DFT results

beta-gallium sesquioxide [No. 12], oxygen-site carbon (C_O), charge -1, at a 3-fold site of O, Cs symmetry
functional: HSE06 at r2SCAN's lattice
mean distance from C to 3 Ga neighbours (for the defect's C): 1.879 Å